Compound  Symmetry  Method  Magnetization M [μ_B/atom]
VCsO3  Pbcm, #57  r²SCAN  0.00
GaNi15Cr4  I4/m, #87  r²SCAN  0.06
BeMgSi2As4  I-4, #82  r²SCAN+rVV10  0.00
D022 VPd3  I4/mmm  r²SCAN  0.00